DFT results

PBE+D3(BJ) gives ordered Sn₀.₅Si₀.₅O₂ (C222₁, #20) a formation energy from the elements of -2.03 eV per atom.
optB88-vdW predicts that ordered Cd₀.₈Zn₀.₂Te (R3m, #160) (remark: doubtful: it includes the strain energy of another functional's geometry) has a formation energy from the elements of -0.42 eV per atom.